O6 Sn3 Zr1 (P4/mmm) was studied in SevenNet-0 (machine-learned potential), where its formation energy from the elements equals -1.80 eV atom⁻¹.
Ba2 Nb1 O6 Zr1 (P4/mmm) (started as P4mm) was studied in MACE-MPA-0 (machine-learned potential), where its formation energy from the elements equals -3.13 eV atom⁻¹.
Within PET-OMat-S (machine-learned potential), Ca4 Nb1 S8 Sb1 (C2/m) is found to have a formation energy from the elements of -1.26 eV atom⁻¹.
Within TPSS, Pb2CuIn (P4/mmm) (remark: doubtful: it includes the strain energy of another functional's geometry) is found to have a formation energy from the elements of 0.26 eV atom⁻¹.
Within PET-OMat-S (machine-learned potential), Cr2AlB2 (Cmmm) is found to have a formation energy from the elements of -0.45 eV atom⁻¹.
Experiment gives NbN (ε, hexagonal, P63/mmc) a formation enthalpy of -234 kJ/mol. hexagonal ε-NbN was studied in RPBE (remark: doubtful: it includes the strain energy of another functional's geometry), where its formation energy from the elements equals -0.98 eV atom⁻¹.
Within PBEsol, Ca2 O4 Sn1 (P2₁/c) is found to have a formation energy from the elements of -2.41 eV atom⁻¹.
Within MACE-MPA-0 (machine-learned potential), Ge2 Si2 Ti3 W1 (Pm) (remark: doubtful: it relaxed to a cell whose proportions differ from the given one's by over 8%) is found to have a formation energy from the elements of -0.32 eV atom⁻¹.
Within MACE-MPA-0 (machine-learned potential), Ba2 O6 Ti1 Zr1 (P4mm) (started as P4mm) is found to have a formation energy from the elements of -3.30 eV atom⁻¹.
Ga1 In3 O6 (R3) was studied in PBEsol, where its formation energy from the elements equals -1.72 eV atom⁻¹.
Within PET-OMat-S (machine-learned potential), Pd2HgAg (C2/m) is found to have a formation energy from the elements of -0.08 eV atom⁻¹.
Sn1 Te4 Zr1 (P3m1) was studied in rev-vdW-DF2, where its formation energy from the elements equals -0.47 eV atom⁻¹.
Au1 In1 S1 Se1 (P3m1) was studied in r2SCAN+D3(BJ) (remark: doubtful: it includes the strain energy of another functional's geometry), where its formation energy from the elements equals -0.30 eV atom⁻¹.
Cl2 Li2 N2 Nb1 Ta1 (P6̄m2) was studied in PBE+D3(BJ), where its formation energy from the elements equals -0.96 eV atom⁻¹.
O6 Sn5 Zn1 (Pm) was studied in MACE-MPA-0 (machine-learned potential) (remark: doubtful: it includes the strain energy of another functional's geometry), where its formation energy from the elements equals -1.34 eV atom⁻¹.
Within PBE, half-Heusler YPdBi is found to have a formation energy from the elements of -0.96 eV atom⁻¹.
Within MACE-MPA-0 (machine-learned potential), Al8 Cu2 Pt1 Rh1 (C222) is found to have a formation energy from the elements of -0.48 eV atom⁻¹.
Hf1 O8 Zr3 (R3̄m) was studied in r2SCAN (remark: doubtful: it includes the strain energy of another functional's geometry), where its formation energy from the elements equals -3.77 eV atom⁻¹.
Within PET-OMat-S (machine-learned potential), TaNb3As2P2 (Cm) is found to have a formation energy from the elements of -0.79 eV atom⁻¹.
Pb2 S1 Te1 (R3̄m) was studied in PET-MAD-S 1.6 (machine-learned potential), where its formation energy from the elements equals -0.59 eV atom⁻¹.
Be1 Pb1 S1 Se1 (P3m1) was studied in LDA, where its formation energy from the elements equals -0.48 eV atom⁻¹.
Cr1 Ta1 (Cmmm) was studied in MACE-MPA-0 (machine-learned potential), where its formation energy from the elements equals 0.13 eV atom⁻¹.
Within PBEsol, Mo1 Se6 Sn3 Te2 (Pm) (remark: doubtful: it includes the strain energy of another functional's geometry) is found to have a formation energy from the elements of -0.22 eV atom⁻¹.
Within MS2, Nb4 P7 Ta3 (C2/m) (remark: doubtful: it includes the strain energy of another functional's geometry) is found to have a formation energy from the elements of -0.56 eV atom⁻¹.
Within PBEsol, Al4 In1 N5 (R3̄m) is found to have a formation energy from the elements of -1.00 eV atom⁻¹.
Within LDA, Ba2 Bi1 O6 Sc1 (P4/mmm) (remark: doubtful: it includes the strain energy of another functional's geometry) is found to have a formation energy from the elements of -2.73 eV atom⁻¹.
Within PW91, As2 Ga1 In1 (P3m1) is found to have a formation energy from the elements of -0.26 eV atom⁻¹.
O4 Ti1 V1 (Pmn2₁) was studied in PBE, where its formation energy from the elements equals -2.67 eV atom⁻¹.
B1 In1 N2 (Pmn2₁) was studied in MACE-MPA-0+D3(BJ) (machine-learned potential), where its formation energy from the elements equals -0.20 eV atom⁻¹.
Within PBE, O3 Pb1 Zr1 (P4mm) is found to have a formation energy from the elements of -2.45 eV atom⁻¹.
Nb1 O6 Pb2 Y1 (P4/mmm) was studied in r2SCAN, where its formation energy from the elements equals -2.38 eV atom⁻¹.
As5 Ga1 In5 Sb1 (Cm) was studied in r2SCAN (remark: doubtful: it includes the strain energy of another functional's geometry), where its formation energy from the elements equals -0.34 eV atom⁻¹.